DFT results

Within PET-OMat-S (machine-learned potential), a (11-20) slab of ZrTi3C2S2 [P3m1] (slab thickness = 4.8 Å) is found to have a surface energy of 2.07 J/m2.

Within PET-OMat-S (machine-learned potential), a (110) slab of Ti2CrIr [Fm-3m] (slab thickness = 8.6 Å) is found to have a surface energy of 2.25 J/m2.

Within DFT-r2SCAN, the (110) surface of Ta8Nb3 [C2/m] (8.9 Å film) is found to have a surface energy of 2.68 J/m2.

A (001) slab of ScZrGe [P4/nmm] (slab thickness = 22.5 Å) was studied in DFT-r2SCAN, where its surface energy equals 0.99 J/m2.

The (001) surface of Ru2GeSi [P21] (14.3 Å film) was studied in TPSS (remark: doubtful: it includes the strain energy of another functional's geometry), where its surface energy equals 2.38 J/m2.

A (110) slab of ZrRhZnIn [F-43m] (slab thickness = 9.1 Å) was studied in DFT-r2SCAN, where its surface energy equals 1.46 J/m2.

The (10-10) surface of ZrTaAlC [P63mc] (10.9 Å film) was studied in DFT-r2SCAN, where its surface energy equals 2.73 J/m2.

Within MACE-MPA-0 (machine-learned potential), the (110) surface of ZrAg5 [C2/m] (11.0 Å film) is found to have a surface energy of 1.07 J/m2.

The (010) surface of Mg3ZnO4 [Cm] (6.6 Å film) was studied in MACE-MPA-0 (machine-learned potential), where its surface energy equals 1.25 J/m2.

A (11-20) slab of TaSi2C3 [P3m1] (slab thickness = 4.2 Å) was studied in PET-OMat-S (machine-learned potential), where its surface energy equals 1.21 J/m2.

A (001) slab of MnGaGe [I4/mmm] (slab thickness = 11.5 Å) was studied in SevenNet-0 (machine-learned potential), where its surface energy equals 0.39 J/m2.

A (110) slab of Nb3Rh [Fm-3m] (slab thickness = 6.8 Å) was studied in DFT-r2SCAN, where its surface energy equals 2.44 J/m2.